DFT results

Pt4Mn3Fe [I4/mmm] by PBEsol (remark: not the ground state) -> formation energy -0.20 eV/atom
InSbTe₂ [C2/m], under an applied pressure of 1 GPa by LDA -> theoretical band gap 0.15 eV